| Crystal | Symmetry | System | Functional | Result |
|---|---|---|---|---|
| monoclinic Ta4Ru2N3 | C2/m | ε_biax = +1.5% in the (001) plane | DFT (PBEsol) | density of states within about 0.2 eV of the Fermi level 0.567 states/eV per atom; energy relative to the unstrained cell 6.657 meV/atom; mean in-plane stress, positive in tension 5.981 GPa |
| HfSnSe2Te2 | - | 2D sheet, cell parameters taken from HfTiSe2Te2 | DFT (PBE) | density of states within about 0.2 eV of the Fermi level 0.205 states/eV per atom |
| RuCo2Si6 | P-3m1 | - | DFT (PBE) | density of states within about 0.2 eV of the Fermi level 0.370 states/eV per atom |
| CoCu2Al | P4mm | - | DFT (PBE) | density of states within about 0.2 eV of the Fermi level 0.485 states/eV per atom; mean Fermi velocity 4.024 10⁵ m/s; spin polarisation near the Fermi level 10.96 %; largest spin moment on one atom 0.409 μB |